{"formula": "Zn5In2Te8", "sg": "I-4m2", "xc": "HSE06", "average volume per atom [Å³ per atom]": 31}
{"formula": "Cu2MoO5", "sg": "C2/m", "xc": "an independent-particle absorption spectrum (r2SCAN, shifted to HSE06's gap)", "calculated energy of the absorption threshold above the fundamental gap [eV]": 0.11, "refractive-index anisotropy at 589 nm": 0.079, "real part of the complex refractive index at 589 nm": 2.24}
{"formula": "As1 Li1 O4 Zn1", "sg": "Imma", "xc": "r2SCAN", "theoretical density [g cm⁻³]": 4.87, "decomposition energy (negative if stable) [meV per atom]": 127, "atomisation energy per atom [eV per atom]": 4.11}
{"formula": "(20-1)-oriented Ba1 Co1 Mg1 N2 surface", "sg": "C2/m", "xc": "r2SCAN", "workfunction [eV]": 1.8}